Calculated properties

Within PBEsol on HSE06 geometries, the Co_Si defect in diamond cubic Si (Fd-3m, cubic) (net charge -2, spin state S = 3/2, defect symmetry ~Td) (remark: sensitive to the k-mesh) is found to have a summed spin population Σρ(Co) of 1.22 electrons and a summed spin population Σρ(Si) of 1.78 electrons.